Calculated properties

r2SCAN+rVV10 predicts that C22H14O3 (space group P-1, #2) has an electron density of states mass of 10 m_e, an effective density of conduction states at 300 K of 8.3e+20 per cm³, a distance to the next conduction band of 0.02 eV, a hole mass of 11 m_e, a hole density of states mass of 11 m_e and an effective density of valence states at 300 K of 9e+20 per cm³. r²SCAN predicts that AsHfNi (space group Pnma, #62) has an electrons per atom (filled shells, Hf 5d) of 3.3, a band centre from the Fermi level (filled shells, Hf 5d) of -3.16 eV, an electrons per atom (filled shells, Ni 3d) of 8.9, a band centre from the Fermi level (filled shells, Ni 3d) of -2.45 eV, an electrons per atom (filled shells, As 4s) of 1.5 and a band centre from the Fermi level (filled shells, As 4s) of -12.94 eV. r²SCAN gives CaInAl (space group Pnma) a bulk modulus of 49 GPa. r²SCAN predicts that Ba2PtZn3 (space group Fmmm, #69) has an absorption of a small sphere in water (400 to 700 nm) of 31 μm²/μm³ and an absorption of a small sphere in water (700 to 1350 nm) of 6.9 μm²/μm³. r²SCAN predicts that Rh3Sr5 (space group P63/mcm, #193) has a reflectance (450 nm) of 46 %, a reflectance (550 nm) of 45 %, a reflectance (633 nm) of 47 % and a reflectance (650 nm) of 49 %. r²SCAN gives RhRuSc2 (space group P4/mmm, #123) a mean Bader charge (Sc) of 1.52 e, a mean Bader charge (Ru) of -1.56 e and a mean Bader charge (Rh) of -1.49 e. r²SCAN predicts that Mg2Ni3Sc3 (space group P63/mcm, #193) has an absorption of a small sphere in water (400 to 700 nm) of 19 μm²/μm³ and an absorption of a small sphere in water (700 to 1350 nm) of 5.0 μm²/μm³. r²SCAN gives AsLu4S3 (space group I4/mmm, #139) a mean Bader charge (Lu) of 1.72 e, a mean Bader charge (As) of -1.95 e and a mean Bader charge (S) of -1.65 e. r²SCAN gives Ge2InPd8 (space group C2/m, #12) a mean interband ε2 from 800 to 2500 nm of 39. r2SCAN+U+rVV10 predicts that Br6PbTlV (space group P312, #149) has an energy above hull of 63 meV/atom, a density of 5.07 g/cm³ and a formation energy with spin-orbit coupling of -0.926 eV/atom. r²SCAN predicts that CaHfP4Y2 (space group P2/m, #10) (remark: metallic, and in good metals electrons carry most of the heat) has a bulk over shear modulus of 1.43, a longitudinal sound speed of 5.96 km/s, a transverse sound speed of 3.58 km/s, a mean sound speed of 3.96 km/s, a Debye temperature of 423 K and a minimum lattice thermal conductivity of 0.94 W/(m K). r²SCAN gives Ba2In7Pt (space group P-4m2, #115) a plasma frequency of 4.21 eV, a rms Fermi velocity of 7.04 ×10⁵ m/s, a resistivity times mean free path of 21.1 ×10⁻¹⁶ Ω m², a lowest plasma frequency of 2.92 eV, a highest plasma frequency of 4.73 eV and a resistivity times mean free path along best axis of 16.9 ×10⁻¹⁶ Ω m². r2SCAN+U gives BeMoF5 (space group C2/c) an electron mass (along [101]) of 0.57 m_e, an electron mass (along [10−1]) of 36 m_e and an electron mass (along b) of 47 m_e. r²SCAN predicts that Na3O6RuZn2 (space group C2/m, #12) has a net moment of 0.00 μB per atom. r²SCAN gives Cu2GeLa2Si (space group P-6m2, #187) a resistivity times mean free path along worst axis of 108 ×10⁻¹⁶ Ω m². r²SCAN gives CaLaSi4 (space group I-4m2, #119) a unscreened plasma energy of free electrons of 4.15 eV, a least unscreened plasma energy over polarisations of 2.56 eV, a lowest plasmon of 14.80 eV, a plasmonic quality −ε1/ε2 at 633 nm of 0.05, a sunlight absorbed by an opaque piece of 43 % and a daylight through a 10 nm film of 27 %.